CHCHC(O)CHCCHC_ads on nickel (111); optB88-vdW//rev-vdW-DF2 (remark: the same calculation in rev-vdW-DF2 missed its lab check); formation energy (against CH4(g), H2O(g) and H2(g)) 8.51 eV